DFT results

Compound & Symmetry & Functional & Computed band-gap energy [eV] \\
\hline
Ni6CuAgSnPb11 & Pm & SOGGA & 0.0 \\